Computed values

Ag₂O₄P [#139] by r²SCAN → field gradient Vzz (Ag) 12.5 ×10²¹ V/m², field gradient's asymmetry (Ag) 0.25, field gradient Vzz (P) 0.39 ×10²¹ V/m², field gradient's asymmetry (P) 0.00, field gradient Vzz (O) -8.09 ×10²¹ V/m², field gradient's asymmetry (O) 0.88